First-principles data

pristine monoclinic HfO2(001), C atom (bonded to H and 2 O, and to O of the surface) of intact adsorbed HCOOH, adsorbed at an areal density of 0.95/nm²
functional: r²SCAN ΔSCF on r²SCAN+rVV10 geometries
remark: its lab check passed, but had no case like this; the surface is metastable, as it has a lower form; at best metastable, as a reacted form is lower; a bond of the surface opens
C 1s binding energy (referenced to the vacuum level of the adsorbate-free surface, calibrated to one measured line): 295.21 eV

a-SiO2 with 2.1 OSiMe3/nm² and 2.1 OH/nm², C atom (in C4H8O; bonded to H, O and C, and to C of the surface) of reacted butanal (turned into C5H11O (with CH3 from the slab, on Si)), adsorbed at an areal density of 0.69/nm²
functional: PBEsol ΔSCF on r²SCAN+rVV10 geometries
remark: its lab check passed, but had no case like this; one small patch, and a learned potential made the glass; the surface is metastable, as it has a lower form; other products may be lower
C 1s binding energy (referenced to the vacuum level of the adsorbate-free surface, calibrated to one measured line): 291.19 eV

β-Si3N4 (0001) with surface densities of 6.0 nm⁻² for NH2 and 6.0 nm⁻² for NH, C atom (in a molecule with no bond to the surface; bonded to N and 3 C; one of 2 alike) of intact adsorbed W(NtBu)2(NMe2)2, adsorbed at an areal density of 0.67/nm²
functional: PBEsol ΔSCF on r²SCAN+rVV10 geometries
remark: its lab check passed, but had no case like this
C 1s binding energy (referenced to the vacuum level of the adsorbate-free surface, calibrated to one measured line): 290.30 eV

bare Si(100), with buckled dimers (p(2×2)), C atom (bonded to 3 H and C; one of 6 alike) of intact adsorbed SiH2(NHtBu)2, coverage 0.42 per nm²
functional: PBEsol ΔSCF on r²SCAN+rVV10 geometries
remark: its lab check passed, but had no case like this; at best metastable, as a reacted form is lower
C 1s binding energy (referenced to the vacuum level of the adsorbate-free surface, calibrated to one measured line): 289.56 eV

hydroxylated (0001) slab of hexagonal La2O3 (OH coverage: 10.0 nm⁻²), C atom (in C9H24HfN3; bonded to 3 H and C; one of 3 alike) of the adsorbed product of the step O-H* + Hf(NEtMe)4 → O-Hf(NEtMe)3* + HNEtMe, adsorbed at an areal density of 0.83/nm²
functional: PBEsol ΔSCF on r²SCAN+rVV10 geometries
remark: its lab check passed, but had no case like this; one of several forms of this termination; the surface is metastable, as it has a lower form; the product may have lower forms; a little less sure, as it converged slowly
C 1s binding energy (referenced to the vacuum level of the adsorbate-free surface, calibrated to one measured line): 288.80 eV

uncovered (110) face of tantalum, C atom (in CH3In; bonded to 3 H and In) of reacted InMe3 (split into CH3In (on Ta) and 2 × CH3 (on Ta)), adsorbed at an areal density of 0.81/nm²
functional: RPBE ΔSCF on r²SCAN+rVV10 geometries
remark: its lab check passed, but had no case like this; other products may be lower; a charge-transfer final state, so the main line may lie higher
binding energy of the C 1s photoemission line (zero at the Fermi level, calibrated using one measured line): 283.74 eV

bare W(110), C atom (bonded to 3 H and S) of intact adsorbed MeSO3H, coverage 0.88 per nm²
functional: PBEsol ΔSCF on r²SCAN+rVV10 geometries
remark: its lab check passed, but had no case like this; at best metastable, as a reacted form is lower
binding energy of the C 1s photoemission line (zero at the Fermi level, calibrated using one measured line): 285.76 eV

pristine monoclinic ZrO2(-111), C atom (bonded to 2 H, N and C; one of 3 alike) of intact adsorbed Zr(NEtMe)4, adsorbed at an areal density of 0.75/nm²
functional: PBEsol ΔSCF on r²SCAN+rVV10 geometries
remark: its lab check passed, but had no case like this
C 1s binding energy (referenced to the vacuum level of the adsorbate-free surface, calibrated to one measured line): 290.31 eV